Calculated properties

## Ca3AlSb3 [Cmce, No. 64], 121Sb nuclear gamma resonance (NGR) spectrum
r2SCAN+rVV10 results
average Mössbauer isomer shift (IS) referenced to InSb: 1.29 mm/s

## PrPdSb2 [P4/nmm], 121Sb Mössbauer spectrum
r2SCAN+rVV10 results
average Mössbauer isomer shift (IS) referenced to InSb: -0.09 mm/s

## Sc4Sb2PSe [P2/m], 121Sb Mössbauer spectrum
DFT (r2SCAN) results
average Mössbauer isomer shift (IS) referenced to InSb: 1.34 mm/s

## Ba2CuAgSb2 [P-6m2, No. 187], 121Sb nuclear gamma resonance (NGR) spectrum
r2SCAN+rVV10 results
average Mössbauer isomer shift (IS) referenced to InSb: 1.52 mm/s

## Ti20Ge9Sb3 [Pm], 121Sb Mössbauer spectrum
DFT (r2SCAN) results
average Mössbauer isomer shift (IS) referenced to InSb: 2.15 mm/s

## Ca2Ni4GeSb3 [P-4m2, No. 115], 121Sb nuclear gamma resonance (NGR) spectrum
DFT (r2SCAN) results
average Mössbauer isomer shift (IS) referenced to InSb: 1.78 mm/s

## La2RhCu3Sb4 [P-4m2, No. 115], 121Sb nuclear gamma resonance (NGR) spectrum
DFT (r2SCAN) results
average Mössbauer isomer shift (IS) referenced to InSb: 0.60 mm/s

## Sb2Se [P-3m1, No. 164], 121Sb nuclear gamma resonance (NGR) spectrum
r2SCAN+rVV10 results
average Mössbauer isomer shift (IS) referenced to InSb: -4.19 mm/s

## Ba4Sb2O [P21/m], 121Sb Mössbauer spectrum
r2SCAN+rVV10 results
average Mössbauer isomer shift (IS) referenced to InSb: 1.07 mm/s

## CoNi12Sb3 [P4/mmm], 121Sb Mössbauer spectrum
DFT (r2SCAN) results
average Mössbauer isomer shift (IS) referenced to InSb: 3.01 mm/s

## AgSn2Sb3 [Cc], 121Sb Mössbauer spectrum
r2SCAN+rVV10 results
average Mössbauer isomer shift (IS) referenced to InSb: -0.72 mm/s

## Sr8AuSb5 [I-4, No. 82], 121Sb nuclear gamma resonance (NGR) spectrum
r2SCAN+rVV10 results
average Mössbauer isomer shift (IS) referenced to InSb: 1.37 mm/s

## YRh2Sb2 [P4/nmm, No. 129], 121Sb nuclear gamma resonance (NGR) spectrum
DFT (r2SCAN) results
average Mössbauer isomer shift (IS) referenced to InSb: 1.94 mm/s

## KSb3O4Cl2 [Amm2, No. 38], 121Sb nuclear gamma resonance (NGR) spectrum
DFT (r2SCAN) results
average Mössbauer isomer shift (IS) referenced to InSb: -6.16 mm/s

## YPd2Sb2 [P4/nmm], 121Sb Mössbauer spectrum
DFT (r2SCAN) results
average Mössbauer isomer shift (IS) referenced to InSb: 0.58 mm/s

## ZrTaGe2Sb2 [P4mm, No. 99], 121Sb nuclear gamma resonance (NGR) spectrum
DFT (r2SCAN) results
average Mössbauer isomer shift (IS) referenced to InSb: 0.64 mm/s

## Sb4Se3SI4 [Pm], 121Sb Mössbauer spectrum
r2SCAN+rVV10 results
average Mössbauer isomer shift (IS) referenced to InSb: -6.32 mm/s

## U3Cu2Sb3 [P6_3/mmc, No. 194], 121Sb nuclear gamma resonance (NGR) spectrum
DFT (r2SCAN) results
average Mössbauer isomer shift (IS) referenced to InSb: 1.73 mm/s

## Y5HfSb6 [C2/m, No. 12], 121Sb nuclear gamma resonance (NGR) spectrum
r2SCAN+rVV10 results
average Mössbauer isomer shift (IS) referenced to InSb: 1.56 mm/s

## ErCuSb2 [P4/nmm, No. 129], 121Sb nuclear gamma resonance (NGR) spectrum
DFT (r2SCAN) results
average Mössbauer isomer shift (IS) referenced to InSb: 0.20 mm/s

## HfZr3Sb4 [P3m1, No. 156], 121Sb nuclear gamma resonance (NGR) spectrum
DFT (r2SCAN) results
average Mössbauer isomer shift (IS) referenced to InSb: 1.70 mm/s

## Y4Sb2AsTe [P2/m, No. 10], 121Sb nuclear gamma resonance (NGR) spectrum
r2SCAN+rVV10 results
average Mössbauer isomer shift (IS) referenced to InSb: 1.59 mm/s

## Ba2Au4BiSb3 [P-4m2, No. 115], 121Sb nuclear gamma resonance (NGR) spectrum
r2SCAN+rVV10 results
average Mössbauer isomer shift (IS) referenced to InSb: -0.36 mm/s

## Pd3AuSb8 [R-3], 121Sb Mössbauer spectrum
DFT (r2SCAN) results
average Mössbauer isomer shift (IS) referenced to InSb: -1.31 mm/s